At the r2SCAN+rVV10 level, Pca21 CoAsS(010) on R-3m LaCuO2(01-12) shows an ideal work of separation (W_sep) of 0.808 J/m2, a shortest film–substrate distance of 2.06 Å and a dipole potential step across the interface of 1.12 eV.
According to r2SCAN+rVV10, a CdO (100)/K2PtCl6 (100) junction has an ideal work of separation (W_sep) of 0.302 J/m2, a shortest film–substrate distance of 2.78 Å and a dipole potential step across the interface of -0.117 eV.
At the r2SCAN+rVV10 level, a TiO2 (101) [I4_1/amd]/TlErS2 (0001) junction shows an ideal work of separation (W_sep) of 0.257 J/m2, a shortest film–substrate distance of 3.08 Å and a dipole potential step across the interface of 0.925 eV.
At the r2SCAN+rVV10 level, a ScAlO3 (100)/ZnSe (110) junction shows an ideal work of separation (W_sep) of 0.518 J/m2, a shortest film–substrate distance of 2.02 Å and a dipole potential step across the interface of -1.04 eV.
According to r2SCAN+rVV10, a Li2S (111)/BaTe (100) junction has an ideal work of separation (W_sep) of 0.378 J/m2, a shortest film–substrate distance of 2.74 Å and a dipole potential step across the interface of -0.494 eV.
At the r2SCAN+rVV10 level, a MgPd (111)/HfTe2 (0001) junction shows an ideal work of separation (W_sep) of 1.05 J/m2, a shortest film–substrate distance of 2.58 Å and a V_CPD of -0.426 eV.
According to r2SCAN+rVV10, a VB (111)/Au (111) junction has an ideal work of separation (W_sep) of 2.90 J/m2, a shortest film–substrate distance of 2.16 Å and a V_CPD of -0.554 eV.
At the r2SCAN+rVV10 level, a Mo (100)/body-centered cubic W (100) junction, coincidence cell 4 shows an ideal work of separation (W_sep) of 8.61 J/m2, a shortest film–substrate distance of 2.73 Å and a V_CPD of -0.339 eV.
According to r2SCAN+rVV10, a Mo2GaC (10-10)/body-centered cubic W (110) junction has an ideal work of separation (W_sep) of 3.91 J/m2, a shortest film–substrate distance of 2.27 Å and a V_CPD of -0.749 eV.
According to r2SCAN+rVV10, a GeSe (100)/TeO2 (100) junction has an ideal work of separation (W_sep) of 0.607 J/m2, a shortest film–substrate distance of 1.90 Å and a dipole potential step across the interface of 0.853 eV.
According to r2SCAN+rVV10, a ThIr5 (10-10)/triclinic HfZrO4 (101) [baddeleyite (-101)] junction (remark: this method failed a lab check: work of separation) has an ideal work of separation (W_sep) of 2.21 J/m2.
At the r2SCAN+rVV10 level, Fm-3m Ac(100) on Fm-3m BaO(100) (remark: this method failed a lab check: work of separation) shows an ideal work of separation (W_sep) of 1.08 J/m2.